Calculated properties

H-covered AlN(0001)-2×2 with N adatoms, neutral Ga atom on Al's site, 1.00 nm² cell by r²SCAN+rVV10 (remark: this method missed its lab check) => segregation energy from the fifth atomic layer to the top atomic layer (a covered site) (negative if favourable) -0.38 eV, segregation energy from the fifth atomic layer to the top atomic layer (a site that bears an adatom) (negative if favourable) -0.19 eV, segregation energy from the fifth atomic layer to the third atomic layer (negative if favourable) -0.25 eV
isolated neutral He–Ni atom pair, lowest electronic state found, head-on collision, by centre-of-mass energy by scalar-relativistic MP2 (remark: not checked against measurements) => internuclear separation at closest approach for E = 1 eV 1.453 Å, internuclear separation at closest approach for E = 10 eV 0.934 Å, internuclear separation at closest approach for E = 30 eV 0.741 Å, internuclear separation at closest approach for E = 100 eV 0.526 Å, internuclear separation at closest approach for E = 300 eV 0.3613 Å, internuclear separation at closest approach for E = 1000 eV 0.2213 Å